Simulation summary

TlKS (#156) by rSCAN => directional harmonic mean hole mass ⟨1/mh*⟩⁻¹ 1.125 mₑ
YBaS2F (#123) by rMGGAC => directional harmonic mean hole mass ⟨1/mh*⟩⁻¹ 0.631 mₑ
GaInSb2O8 (#2) by GAM => directional harmonic mean hole mass ⟨1/mh*⟩⁻¹ 1.595 mₑ
MgHgS2 (Cm) by optB88-vdW (remark: doubtful) => directional harmonic mean hole mass ⟨1/mh*⟩⁻¹ 1.466 mₑ
SnCa2Se3 (#164) by WC => directional harmonic mean hole mass ⟨1/mh*⟩⁻¹ 0.339 mₑ
BiCaPO6 (#149) by PBEsol (remark: doubtful) => directional harmonic mean hole mass ⟨1/mh*⟩⁻¹ 3.910 mₑ
Mg2SCl2 (#164) by r²SCAN+D3(BJ) (remark: doubtful) => directional harmonic mean hole mass ⟨1/mh*⟩⁻¹ 0.687 mₑ
InSb3STe3Se2 (Cm) by rVV10 (remark: doubtful) => directional harmonic mean hole mass ⟨1/mh*⟩⁻¹ 0.349 mₑ